Calculated properties

HSE06 gives Ce at the Al position (Ce_Al) in YAG (yttrium aluminium garnet) (substitutional 16a site bonded to 6 O, mean bond length at the site 1.92 Å, atoms exchanged with the pure elemental phases) (remark: a hybrid suits this metal reservoir poorly; not checked against measurements) a midgap formation energy of 0.10 eV, a thermodynamically stable charge state at E_F = E_VBM + E_g/2 of 1 e, an E_f(q = +1, E_F = E_VBM) of -3.04 eV, an E_f(q = 0, E_F = E_VBM) of 0.71 eV and an E_f(q = -1, E_F = E_VBM) of 6.89 eV.
PBEsol on HSE06 geometries gives a Ga–Te defect pair (Ga_Si–Te_Si) in elemental silicon (charge 0, spin 1/2, about C3v symmetry, nucleus: Ga with 3 Si at 2.37 Å and 1 Te at 2.72 Å, part of the defect, 4.32 Å from the atom with the most spin) (remark: the cell is far too small for this state; sensitive to the k-mesh; the isotropic part lacks core polarization) a ⁶⁹Ga isotropic hyperfine coupling of 16.2 MHz and a Ga-69 dipolar hyperfine constant A_dip (A∥ = A_iso + 2A_dip) of 3.60 MHz.
binary-encounter-Bethe (BEB) theory on G0W0 levels//ωB97X-D3(BJ) predicts that gaseous SnH3(CF3) (name: trihydrido(trifluoromethyl)tin) (remark: not checked against measurements) has a total EI cross section (100 eV) of 9.63 Å², a total EI cross section (200 eV) of 8.16 Å², a total EI cross section (500 eV) of 5.09 Å² and a total EI cross section (1000 eV) of 3.17 Å².
optB88-vdW//rev-vdW-DF2 predicts that the reaction Al(Cp)* → Al* + (Cp)* on Al-terminated Ni2Al3(10-11) (remark: the same calculation in rev-vdW-DF2 missed its lab check) has an activation energy from the adsorbed reactant of 0.22 eV and a transition-state energy relative to the gas-phase reactant of -1.47 eV.
ωB97M-V/SMD//B3LYP-D4 predicts that cleavage of Ge–O in Ge(GeH3)3–OGeH3 by H3PO4 (aq.), native Ge oxide cluster model (associative pathway, 3 additional explicit waters, etchant concentration 1 mol/L) (remark: this method missed its lab check) has an effective activation Gibbs energy at 25 °C (maximum rise above the lowest preceding minimum, reactants included) of 52.1 kJ/mol, a log10 of the pseudo-first-order Eyring rate constant per bond in s⁻¹ at 25 °C and 1 mol/L etchant of 3.7 and a log_10 of the second-order transition-state theory rate constant per bond in M⁻¹ s⁻¹ (25 °C, dilute limit) of 3.7.
DD-PBE0 on HSE06 geometries predicts that a Zn–Zr defect pair (Zn_Al–Zr_Al) in corundum (aluminum(III) oxide) (charge -1, spin 1/2, about C1 symmetry, nucleus: Zr with 6 O at 1.96 to 2.23 Å, part of the defect and with the most spin) (remark: not checked against measurements) has a quadrupolar coupling constant of ⁹¹Zr of -40.3 MHz.
HSE06 gives Pd at the Ge position (Pd_Ge) in rutile germanium(IV) oxide (charge -1, spin 1/2, about C2h symmetry, nucleus: O with 2 Ge at 1.84 to 1.86 Å and 1 Pd at 1.99 Å, 1.99 Å from the atom with the most spin, mean of 2 alike) a smallest-magnitude principal value of the ¹⁷O hyperfine tensor of -25.2 MHz, an intermediate-magnitude principal value of the ¹⁷O hyperfine tensor of -25.3 MHz, a ¹⁷O HFC principal value A_ii (greatest in magnitude) of -41.5 MHz and a core-polarisation term of the isotropic ¹⁷O HFCC of 3.48 MHz.
RPBE on r2SCAN geometries gives Be diffusion by exchange with a vacancy in tungsten hemicarbide (space group P-31m) (W-site substitutional–vacancy pair, vacancy also on the W site) (remark: not checked against measurements; activation energies built on it missed their lab check) a migration energy in the (001) plane of 2.44 eV, an E_m (3D), upper bound of 2.60 eV and a peak energy of the highest impurity–vacancy exchange step, measured from the most strongly bound impurity–vacancy pair of 2.27 eV.
HSE06 ΔSCF on r2SCAN geometries gives a Zn atom (with a share of the trapped electrons; neighbours O at 1.91 and 1.96 Å; nearest metal Ga at 2.32 Å; 1.83 Å from the defect) at an O vacancy holding one H (charge -1; as H on metal; the missing O was bonded to 2 Ga and 1 Zn; nearest metals Ga at 1.4 Å, Zn at 1.8 Å, Ga at 2.2 Å, Ga at 3.1 Å and Ga at 3.2 Å) in amorphous Ga-Zn oxide (Ga:Zn = 2:1) (remark: not checked against measurements; a learned potential made the glass; metals trap two of the electrons; without the cell's charged background, about 0.2 eV higher per unit of positive charge) a Zn 2p binding energy relative to the average for zinc in the defect-free film of 0.28 eV.
PBEsol on HSE06 geometries predicts that an O vacancy with added 2 H (charge +4; 2.3 Å into the amorphous In3GaZn2O8 from the interface; nearest its centre are In at 1.6 Å, O at 2.1 Å and O at 2.1 Å) in a stack of amorphous Al2O3 on amorphous In3GaZn2O8 (remark: atoms' shifts narrowly missed their lab check; one small model of the interface; includes a wider rearrangement of the stack; an unsure alignment; the passivant doesn't stay bonded at the defect; the defect has rebonded away from its first site) has an initial-state In 3d binding energy shift due to the defect, for a single atom 1.6 Å from the defect centre of 0.66 eV, an initial-state O 1s BE shift due to the defect for the atom with the lower of 2 distinct values 2.1 Å from its center of 1.14 eV, a defect-induced O 1s XPS binding energy shift in the initial-state approximation for the one atom of the higher-valued of 2 types located 2.1 Å from the center of the defect of 2.20 eV, an initial-state In 3d binding energy shift due to the defect, for a single atom 2.4 Å from the defect centre of 0.43 eV, an initial-state O 1s core-level shift (CLS) in binding energy due to the defect for a single atom at 2.9 Å from its centre (3rd highest in value of 3 inequivalent sites there) of 0.30 eV and an initial-state O 1s core-electron binding energy shift (ΔCEBE) induced by the defect on one atom lying 2.9 Å from its centre, the 2nd of 3 classes at that radius from highest to lowest value of 0.49 eV.
rev-vdW-DF2 with HSE06 band edges gives interstitial Na in MgZn7Se8 (space group F-43m) (an ordered alloy, with the pure elements as reservoirs) (remark: a lower state may be missing; not checked against measurements) a midgap formation energy of -0.21 eV and a thermodynamically stable charge state at E_F = E_VBM + E_g/2 of 1 e.
rev-vdW-DF2 gives an ordered monolayer of the alcohol C4H10O (R-OH → RO* + ½ H2, R = butyl) on bare Au(111) (5.49 molecules per nm², 2 per cell) (remark: this kind of calculation missed its lab check; such changes were mostly too negative; without the herringbone reconstruction) a work function difference (coated minus uncoated) of -0.73 eV.
BEEF-vdW on rescaled rev-vdW-DF2 geometries predicts that atomic P on the Si-terminated C49-TiSi2(021) surface (axes a < c < b, 1.2 P atoms/nm², most stable site) (remark: the same calculation in rev-vdW-DF2 missed its lab check on pure metals; the real surface would probably be partly covered by its own adatoms) has a binding energy of P to the surface with respect to gaseous PH3 minus 3/2 H2 (negative when exothermic) of -1.19 eV.
RPBE//rev-vdW-DF2 gives H loss from SiHCl3* to form SiCl3* and H* on the Si-terminated (112) facet of tetragonal-phase MoSi2 already carrying 16.9 Si adatoms per nm² (simulation cell of 1.24 nm² in the surface plane) (remark: the surface itself rearranges; the layer rearranges into a lower form than its reference; the layer has a lower arrangement that the search missed; counts from the reactant's rearranged layer; the reactant is unbound in this method, so this means little) an activation energy from the adsorbed reactant of 0.55 eV.
transition-state theory on r2SCAN+rVV10 gives the reaction Ga-O + H2O → Ga-OH + H-O of one molecule with one Ga-O bond in InGaZnO4 (amorphous) (at a 1.84 Å scissile bond chosen as representative, where the attacked gallium has 4 O ligands and the leaving oxygen binds 2 Ga and 1 Zn at 118° and 122° to the bond) (remark: not checked against measurements; a learned potential made the glass; other bonds change too; the search is unsure in glasses with a metal; includes the molecule's move from another atom, where it may react more easily; the attacked bond doesn't fully break; no tunnelling or back reaction) a log10 rate coefficient (s⁻¹, molecule already at the bond, 400 °C) of 12.3 and a log10 rate coefficient (s⁻¹, molecule already at the bond, 900 °C) of 12.7.
HSE06 gives a N–W defect pair (N_O–W_Hf) in ordered Hf0.5Zr0.5O2 (space group Pc) (polar orthorhombic phase, Hf and Zr in alternate (001) planes, charge -1, spin 1, on the O site with 2 Hf and 2 Zr at a mean 2.19 Å, about C1 symmetry, nucleus: Hf with 6 O at 2.06 to 2.24 Å and 1 N at 2.19 Å, 3.42 Å from the atom with the most spin) a Voronoi atomic spin population ρ of 0.010 electrons, a spin-up minus spin-down s occupation in the atom's PAW sphere of 0.001 electrons, a p contribution to the site's PAW-sphere spin magnetisation of 0.001 electrons and a d-orbital spin population in the atom's PAW sphere of 0.009 electrons.